Computed values

sodium yttrium bromide (#14) / r²SCAN+rVV10 / calculated smallest direct band-gap energy Eg,dir: 4.79 eV
Ba₂ZnSe₃ (#62) / r²SCAN+rVV10 and r²SCAN / mean polar LO phonon energy: 22 meV
MgHfN₂ (#62), at T = 600 K / DFT (r2SCAN) / median speed of heat-carrying phonons along the highest-κ direction: 2.9 km/s / median relaxation time τ of the heat carriers in the direction of maximum thermal conductivity: 15 ps
cubic K₂Sn₂O₃ / DFT (r2SCAN) / maximum longitudinal piezoelectric stress coefficient: 0.05 C/m2 / piezoelectric coefficient d33 maximized over crystal orientation: 1.1 pC/N / maximum piezoelectric strain constant in shear: 2.0 pC/N / magnitude of the hydrostatic piezoelectric strain constant: 0.0 pC/N / piezoelectric voltage constant g33 maximized over crystal orientation: 14.4 mV m/N / largest electromechanical coupling k_t²: 0.1 %
LiC₅H₃O₄N₂·H₂O (#1) / r²SCAN+rVV10 and r²SCAN / frequency ω of the strongest infrared-active mode: 3119 cm-1 / band strength A of the most intense IR absorption: 2037 km/mol / total infrared intensity: 14046 km/mol / highest infrared-active longitudinal optical mode frequency: 3571 cm-1
Cu₂Mg₇O₉ (#2), at T = 600 K / DFT (r2SCAN) / cubic anharmonic force as a percentage of the harmonic force at classical thermal displacements: 20 / percentage contribution of four-phonon processes to the scattering of heat-carrying phonons: 13
Sr(BF4)2 (P-3m1), electrons / r²SCAN+SOC / Seebeck coefficient at room temperature and a carrier concentration of 1e+18 cm⁻³: -451 μV K⁻¹ / Seebeck coefficient at room temperature and a carrier concentration of 1e+19 cm⁻³: -257 μV K⁻¹ / Seebeck coefficient at room temperature and a carrier concentration of 1e+20 cm⁻³: -96 μV K⁻¹ / Seebeck coefficient at room temperature and a carrier concentration of 1e+21 cm⁻³: -24 μV K⁻¹
pyrite-type zinc disulfide / r²SCAN+SOC / Seebeck coefficient S of the undoped material at 900 K: 184 μV K⁻¹